When Y4CuZn (No. 123) is calculated with r2SCAN, the theoretical band gap is 0.00 eV.

We ran HSE06 on Cd2Al3GaSe8 (No. 5) and found that its theoretical band gap is 2.95 eV.